Simulation summary

With rev-vdW-DF2, we obtain for an ordered monolayer of the phosphonic acid C12H11O3P (R-PO(OH)2 → RPO3H* + H*, R = biphenyl-4-yl, H* on a surface anion) on bare (-111) surface of the monoclinic polymorph of ZrO2 (coverage 2.25 molecules nm⁻², 1 per surface cell) (remark: this kind of calculation missed its lab check; protons moved, so the layer isn't quite the equation's product) a film thickness from the topmost atom of the uncoated substrate to the topmost atom of the monolayer, ignoring hydrogen of 10.2 angstrom. Calculations on an ordered monolayer of the carboxylic acid C9H18O2 (R-COOH → RCOO* + H*, R = octyl, H* on a surface anion) on bare AlN(10-10) (3.24 molecules per nm², 1 per cell) with rev-vdW-DF2 (remark: this kind of calculation missed its lab check) yield a film thickness from the topmost atom of the uncoated substrate to the topmost atom of the monolayer, ignoring hydrogen of 8.4 angstrom. With rev-vdW-DF2, we obtain for an ordered monolayer of the phosphonic acid C6H7O3P (R-PO(OH)2 → RPO3H* + H*, R = phenyl, H* on a surface anion) on bare hexagonal La2O3(0001) (3.74 molecules per nm², 2 per cell) (remark: this kind of calculation missed its lab check; protons moved, so the layer isn't quite the equation's product; includes a rearrangement of the surface) a film thickness from the topmost atom of the uncoated substrate to the topmost atom of the monolayer, ignoring hydrogen of 6.3 angstrom. Calculations on an ordered monolayer of the sulfonic acid C12H26O3S (R-SO3H → RSO3* + ½ H2, R = dodecyl) on bare Au(111) surface (coverage 3.92 molecules nm⁻², 2 per surface cell) with rev-vdW-DF2 (remark: this kind of calculation missed its lab check; without the herringbone reconstruction) yield a film thickness from the topmost atom of the uncoated substrate to the topmost atom of the monolayer, ignoring hydrogen of 13.8 angstrom.